Calculated properties

Within PET-OMAD-S+D3(BJ) (machine-learned potential), a sheet of In3Ga5Se8 (Cm) (1 layer) is found to have an energy of formation of -0.37 eV per atom.